Simulation summary

We ran rev-vdW-DF2 on a parallel bilayer of GaS in AbbA AbbA stacking (under a vertical pressure of 4 GPa, sites lettered from the bottom, anions in capitals) (remark: not checked against measurements) and found that its relative enthalpy (energy) w.r.t. the AbbA BccB stacking configuration is 229.94 meV per unit cell and its interlayer distance between facing atomic planes is 3.295 Å.